crystal & space group & case & theory & remark & result \\
\hline
ceria (CeO2) & Fm-3m & zinc substituting for cerium & r2SCAN with HSE06 band edges & r2SCAN misplaces the host's 4f levels; the host's gap may be too narrow; the carriers probably lie mostly on the host's atoms & transition level above valence band (+1/0) 1.23 eV; transition level below conduction band (+1/0) 2.40 eV; transition level above valence band (0/-2) 1.58 eV; transition level below conduction band (0/-2) 2.05 eV \\
hexagonal La2O3 & P-3m1 & niobium substituting for lanthanum & DFT-HSE06 & less sure for a partly filled d or f shell; r2SCAN misplaces the host's 4f levels; a charge may not be stable; the host's gap may be too narrow & transition level above valence band (-1/-2) 5.01 eV; transition level below conduction band (-1/-2) 0.26 eV \\
h-BN & P63/mmc & scandium substituting for boron & DFT-HSE06 & less sure for a partly filled d or f shell; the host's gap may be too narrow & transition level above valence band (+1/0) 0.36 eV; transition level below conduction band (+1/0) 5.15 eV; transition level above valence band (0/-1) 5.01 eV; transition level below conduction band (0/-1) 0.50 eV \\
O interstitial in amorphous In-Ga-Zn-O (In:Ga:Zn = 10:1:1) & - & at a site where it rests at charge 0 as a peroxide ion, with O bonded to In at 2.12 Å, Ga at 2.15 Å, and O bonded to In at 2.17 Å, In at 2.18 Å & DFT-HSE06 & a learned potential made the glass; not checked against measurements, and a related check on crystals missed; one site in one model & transition level above valence band (0/-2) 1.39 eV \\
monoclinic Ga2O3 & - & vacancy on the gallium sublattice, on the Ga site with 4 O neighbours at a mean 1.84 Å, net spin 2 μB at charge -1 and 1 μB at charge -2, in a metastable form at charge -1 & DFT-r2SCAN & one charge is never the lowest (negative U); this method missed its lab check & transition level above valence band (-1/-2) 0.79 eV; transition level below conduction band (-1/-2) 2.23 eV \\
ordered In0.125Al0.875N & Cm & phosphorus substituting for aluminum, an ordered alloy, on the 2a site with 4 N neighbours at a mean 1.91 Å & DFT-HSE06 & the host's gap may be too narrow & transition level above valence band (+2/0) 3.55 eV; transition level below conduction band (+2/0) 1.00 eV \\
N on O's site in amorphous In-Ga-Zn oxide (In:Ga:Zn = 1:3:2) & - & at an O site originally bonded to Ga at 1.84 Å, Ga at 1.85 Å, Zn at 1.99 Å & DFT-HSE06 & a learned potential made the glass; not checked against measurements, and a related check on crystals missed; one site in one model & transition level above valence band (+1/-1) 1.78 eV \\
vacancy of Mo beside O on S's site in free-standing monolayer 2H-MoS2 & - & - & r2SCAN+rVV10 & such values missed their lab check & transition level above valence band (+1/0) -0.08 eV; transition level below conduction band (+1/0) 1.85 eV; transition level relative to the vacuum level (+1/0) -6.24 eV; transition level above valence band (0/-1) 0.96 eV; transition level below conduction band (0/-1) 0.80 eV; transition level relative to the vacuum level (0/-1) -5.20 eV \\